First-principles data

At the DFT-r2SCAN level, a (10-11)-oriented surface of trigonal InRh12Sb10Se13 (#143) (remark: on the InSbSe4 side of (10−11), next to In and Rh) shows a r²SCAN co-adsorption energy of adjacent H2 fragments of -0.67 eV.
According to DFT-r2SCAN, a (001)-oriented surface of orthorhombic YbNiInGa (#62) (remark: on (001), next to Ga, In and Yb) has a r²SCAN co-adsorption energy of adjacent H2 fragments of -0.33 eV.
According to DFT-r2SCAN, a (021)-oriented surface of monoclinic Ir7CuGe8 (#6) (remark: on the first side of (021), next to Ir) has a r²SCAN co-adsorption energy of adjacent H2 fragments of -0.34 eV.
At the DFT-r2SCAN level, a (101)-oriented surface of monoclinic Rb3Cr7O12 (#12) (remark: on (101), next to Cr) shows a r²SCAN co-adsorption energy of adjacent H2 fragments of -0.77 eV.